Within PBEsol, RbBeF3 (P212121) is found to have a lowest zone-centre optic mode frequency (negative when imaginary) of 27.17 1/cm.

The (010) surface of Hf2TiMoSi2 (P21/m) (10.5 Å film) was studied in r2SCAN, where its work function equals 3.8 eV.

A neutral Fe-on-P antisite defect in Fe5GaP (iron gallium phosphide) (No. 123) (28-atom cell) was studied in LDA, where its density of states within about 0.4 eV of the Fermi energy equals 1.061 states/eV per atom, its spin polarization near the Fermi level equals -29.97 %, its total spin magnetic moment of the cell equals 41.52 Bohr magnetons and its maximum local spin moment equals 2.288 Bohr magnetons.

Within HSE06, a neutral vacant Te site (site 1 of 3) in Re2Mo2S5Te3 (No. 6) (48-atom cell, from the pure elements) (remark: doubtful: it includes the strain energy of another functional's geometry) is found to have an energy of formation of 0.4 eV.